Computed values

| Compound | Symmetry | System | Theory | Remark | Result |
|---|---|---|---|---|---|
| TiSbTe | Immm | - | r2SCAN+SOC | doubtful: it includes the strain energy of another functional's geometry | E_form -0.59 eV/atom |
| Zn4Al | - | slab model of the (10-11) surface, thickness ≈ 10 Å, indexed as {733} in the underlying cubic cell, Ag substituted for the outermost Zn | r2SCAN meta-GGA | - | vacuum work function 4.27 eV |
| GaAl2BP4 | P3m1 | (11-20) surface, 7.4 Å film | r2SCAN meta-GGA | - | specific surface energy 0.64 J m-2 |
| ordered NbMo0.5W0.5O5 | P-4m2, #115 | - | r2SCAN meta-GGA | doubtful | mean nearest-neighbour distance 1.805 angstrom; unit-cell parameter a 7.015 angstrom; lattice constant c 4.009 angstrom; average distance between W and its 4 nearest neighbours 1.796 angstrom |
| YAgCu | I4mm | (110) surface, 12.5 Å film | DFT-LDA | - | DOS within ~0.2 eV of EF 0.592 states/eV per atom |
| SrYAgSTe2 | Cmcm, #63 | (010)-oriented surface, film 14.3 angstroms in thickness | r2SCAN meta-GGA | - | ionization potential (IP) 3.63 eV |
| MgYAl4 | P-3m1, #164 | (10-10)-oriented surface, film 14.3 angstroms in thickness | PET-OMat-S (machine-learned potential) | - | specific surface energy 0.98 J m-2 |
| Ti5Sb | Cmmm, #65 | (010)-oriented surface, film 19.5 angstroms in thickness | HSE06 hybrid DFT | doubtful: it includes the strain energy of another functional's geometry | specific surface energy 2.30 J m-2 |
| AgBi2O3F | P2_1/m, #11 | (010)-oriented surface, film 8.9 angstroms in thickness | DFT-LDA | - | electron affinity 3.43 eV |
| Y3Si | Pnma | (010) surface, 4.5 Å film | r2SCAN+SOC | - | DOS within ~0.2 eV of EF 1.411 states/eV per atom |
| Au2Ag7InSn2 | Amm2, #38 | neutral silver on the gold site, 36-atom supercell | rVV10 | - | DOS within ~0.4 eV of EF 0.307 states/eV per atom |
| Cr3CoTe4Br4 | P1 | - | PBEsol+DMFT | - | long-time d-shell moment in the paramagnet (maximum over sites) 3.597 μ_B; maximum instantaneous local moment of a d shell 3.778 μ_B |